Calculated properties

rev-vdW-DF2 gives the reaction Ir(hfac)(CO)2* → Ir(CO)2* + hfac* on Ir(111) precovered with 11.2 Al per nm² (1.61 nm² cell, hfac: hexafluoroacetylacetonate) (remark: the surface itself rearranges; the search may have missed a lower arrangement of the layer; the saddle is mainly another motion than the bond's breaking; further bonds break past the saddle) a Ir-C distance in the transition state (breaking bond) of 2.35 Å, a magnitude of the transition state's imaginary frequency (rigid slab) of 292 cm-1, a net Bader charge on the adsorbate in the transition state of -4.21 e and a zero-point correction to the forward barrier of -0.04 eV.